First-principles data

gaseous MnCl(CO)4, name: tetracarbonylchloromanganese
functional: ωB97M-V//ωB97X-D3(BJ)
remark: not checked against measurements
vertical electron affinity: 1.78 eV
adiabatic electron affinity: 2.09 eV
anion vertical detachment energy: 2.42 eV

the fourth intermediate in the aqueous cleavage of the Si-N bond of Si(NH2)3-NHSiH3 (a cluster model of silicon nitride) by H3PO4 with H3O⁺, 3 further explicit waters, etchant at 1 mol/L, its parts already together, associative path; at this point: adduct
functional: B3LYP-D4/C-PCM
Si-N distance (bond to the leaving group): 1.822 Å